Simulation summary

When a neutral vacancy on the Zn sublattice in LaScZn4 (space group F-43m) (supercell size: 24 atoms, reference: pure elements) is calculated with LDA (remark: doubtful: it includes the strain energy of another functional's geometry), the defect formation energy is 1.50 eV.
We ran r²SCAN on Sc3IrGa2Al3 (space group P-62m) and found that its formation energy per atom is -0.89 eV per atom.
When a Br dopant on an I site in Rb3OI (space group Pm-3m) (1-in-7 replacement) is calculated with DD-r²SCANH, the calculated largest eigenvalue gap in the neighborhood of the Fermi level is 3.216 eV and the calculated highest occupied to lowest unoccupied eigenvalue gap is 3.216 eV.
We ran PET-OMat-S (machine-learned potential) on Co2PtNi2 (space group R-3m) and found that its c44 is 83.76 GPa, its ν_H is 0.278, its polycrystalline longitudinal sound velocity is 5.276 km/s, its aggregate shear-wave velocity V_S is 2.927 km/s and its elastic Debye temperature θ_D is 422.9 K.
We ran GFN1-xTB (tight binding) on a neutral interstitial Li atom in SnSi4Ge5 (space group R3m) (30-atom supercell) and found that its mean density of states in a window of roughly ±0.4 eV centred on E_F is 0.175 states/eV per atom.
We ran HSE06 on the (10-11) surface of NaMnCl3 (space group R-3) (16.2 Å film) and found that its magnetic moment is 1.00 μ_B/atom.
When the (110) surface of RuPd5GeSi2 (space group Amm2) (5.2 Å film) is calculated with HSE06, the calculated energy gap is 0.00 eV.
When In4AlPSb4 (space group Imm2) is calculated with MACE-MPA-0 (machine-learned potential), the bulk modulus B is 45 GPa.
We ran PBEsol+DMFT on the (001) surface of CoCrP2 (space group P2_1/m) (11.6 Å thin film) and found that its maximum dynamically screened moment of a d shell in the paramagnetic state is 0.740 Bohr magnetons, its highest instantaneous on-site magnetic moment of the d electrons is 2.078 Bohr magnetons and its mass enhancement m*/m is 1.498.
We ran r²SCAN on the (10-10) surface of Sc4Rh2CoPd (space group R-3m) (6.5 Å thin film) and found that its mean distance to the closest neighbouring atom is 2.610 angstrom, its slab thickness d between the centres of the outermost atoms is 5.216 angstrom and its smallest interatomic separation is 2.460 angstrom.
When a Zn dopant on a Cu site (site 1 of 3) in Cu5In (space group Cmmm) (1-in-30 replacement) is calculated with MACE-MPA-0 (machine-learned potential), the substitution energy is -0.01 eV.
We ran GGA-PBEsol on CoNiPt2 (space group P4/mmm) and found that its cell volume per atom is 12.9 Å3/atom.